Na3Au (Fm-3m) / r2SCAN / atomic volume: 23.9 Å3/atom